Simulation summary

| Crystal | Case | Functional | Remark | Result |
|---|---|---|---|---|
| F at the Σ11 STGB (boundary plane (113), tilt axis [1-10]) in fcc Rh | with 1.19 solute atoms per square nanometre | RPBE | the same calculation in r2SCAN missed its lab check | minimum segregation energy over all sites, relative to the most stable bulk Rh site (negative if bound) -0.74 eV |
| C diffusion along the Rh(111)/Ti-terminated TiN(111) coincidence interface | periodic interface cell with 16:13 surface cells, 13.9° between the lattices, TiN strain -0.4% × -0.4% | RPBE | the same calculation in r2SCAN missed its lab check; an idealized interface; metastable, as the host can rebuild around the defect | solute segregation energy from the preferred site in bulk rhodium (negative for binding) -0.70 eV |